First-principles data

According to PET-OMat-S (machine-learned potential), orthorhombic Co2 Fe4 Ni3 Pd1 [Amm2, No. 38] has a formation enthalpy of -0.01 eV per atom.

According to MACE-MPA-0 (machine-learned potential), MnFe6 [C2/m] (remark: not the ground state) has a formation enthalpy of 0.09 eV per atom.

At the DFT (r2SCAN) level, ZnIrBr6 [P3] shows a formation enthalpy of -0.62 eV per atom.

According to PET-OMat-S (machine-learned potential), monoclinic B1 Ga2 Mn2 Y2 [C2/m, No. 12] has a formation enthalpy of -0.38 eV per atom.

According to MS-B86bl, rhombohedral Cd1 Pb2 Sn1 Te4 [R3m, No. 160] (R3m-ordered, unlike-pair fraction 30%) (remark: doubtful: it includes the strain energy of another functional's geometry) has a formation enthalpy of -0.32 eV per atom.

According to PET-OMat-S (machine-learned potential), orthorhombic Al1 Ir2 Sc2 [Immm, No. 71] has a formation enthalpy of -0.95 eV per atom.

At the hybrid DFT (HSE06) level, tetragonal Ge2 Ni2 Y1 [P4/nmm, No. 129] shows a formation enthalpy of -0.75 eV per atom.

At the LAK level, D022 NbNi3 (remark: doubtful: it includes the strain energy of another functional's geometry) shows a formation enthalpy of -0.12 eV per atom. In experiments on NbNi3 (δ), the formation enthalpy is -130 kJ/mol, or -0.33 eV/atom.

At the PET-MAD-S 1.6 (machine-learned potential) level, rhombohedral La4 Zn3 [R-3, No. 148] shows a formation enthalpy of -0.25 eV per atom.

According to DFT (LDA), rhombohedral Ba1 F6 V1 [R-3m, No. 166] (remark: doubtful: it includes the strain energy of another functional's geometry) has a formation enthalpy of -3.51 eV per atom.

According to RPA@r2SCAN, hexagonal Mo1 S2 [P6_3mc, No. 186] has a formation enthalpy of -0.74 eV per atom. As measured, Mo1 S2 (P63/mmc) has a formation enthalpy of -64.96 kcal/mol.

According to DFT (LDA), Ti2GeN [R-3m] (remark: doubtful: it includes the strain energy of another functional's geometry) has a formation enthalpy of -1.41 eV per atom.

At the DFT-PBEsol level, cubic Mg6 S8 Ti1 [Fm-3m, No. 225] shows a formation enthalpy of -1.45 eV per atom.

According to DFT (LDA), Fe6AlSi [R-3m] (remark: doubtful: it includes the strain energy of another functional's geometry) has a formation enthalpy of -0.26 eV per atom.

According to DFT-PBEsol, perovskite CdTiO3 [Pnma, No. 62] has a formation enthalpy of -2.34 eV per atom. Measurements on CdTiO3 (phase not stated) find a formation enthalpy of -1231.8 kJ/mol (298 K).

According to TM, TaCu8 [I4/mmm] (remark: doubtful: it includes the strain energy of another functional's geometry) has a formation enthalpy of 0.13 eV per atom.

According to BEEF-vdW, tetragonal Al1 Nd2 Ni4 Si3 [P-4m2, No. 115] has a formation enthalpy of -0.71 eV per atom.

At the MS2 level, rhombohedral B4 In1 N1 P4 [R3m, No. 160] (remark: doubtful: it includes the strain energy of another functional's geometry) shows a formation enthalpy of -0.16 eV per atom.

According to DFT (r2SCAN), cubic Cl6 Ti1 Zn1 [Fm-3m, No. 225] has a formation enthalpy of -1.46 eV per atom.

At the DFT-PBEsol level, trigonal Au3 Ga6 Pd1 [P3m1, No. 156] shows a formation enthalpy of -0.32 eV per atom.

At the DFT (r2SCAN) level, rhombohedral Cu1 Hf2 In1 O6 [R3, No. 146] shows a formation enthalpy of -2.75 eV per atom.

According to TM, BaIrSnO6 [P312] has a formation enthalpy of -1.58 eV per atom.

At the PET-OMat-S (machine-learned potential) level, Ir3Cu2 [R-3m] shows a formation enthalpy of 0.07 eV per atom.

At the DFT (r2SCAN) level, tetragonal Al1 Co2 Ga1 Pd2 Ti2 [P-4m2, No. 115] shows a formation enthalpy of -0.62 eV per atom.

According to SevenNet-0 (machine-learned potential), hexagonal Al2 Cu3 W1 [P6_3/mmc, No. 194] has a formation enthalpy of -0.07 eV per atom.

At the DFT-PBEsol level, rhombohedral C1 N1 Ru1 Ti1 [R3m, No. 160] shows a formation enthalpy of -0.47 eV per atom.

At the DFT (r2SCAN) level, monoclinic S5 Sb1 W1 [C2/c, No. 15] shows a formation enthalpy of -0.20 eV per atom.

According to PET-OMAD-S (machine-learned potential), hexagonal Cd1 Hg1 Te2 [P6_3mc, No. 186] has a formation enthalpy of -0.25 eV per atom.

At the PET-OMAD-S (machine-learned potential) level, tetragonal Ag5 Cu3 [I4mm, No. 107] shows a formation enthalpy of 0.07 eV per atom.

According to SOGGA, Ti3ZrC3 [Cmcm] has a formation enthalpy of -0.80 eV per atom.

At the BLYP level, tetragonal Fe5 Hf4 Nb1 [P4/mmm, No. 123] (FM state) (remark: doubtful: it includes the strain energy of another functional's geometry) shows a formation enthalpy of -0.18 eV per atom.

At the PET-MAD-S 1.6 (machine-learned potential) level, ZrTaNbMoS8 [Cm] (remark: doubtful: it includes the strain energy of another functional's geometry) shows a formation enthalpy of -1.24 eV per atom.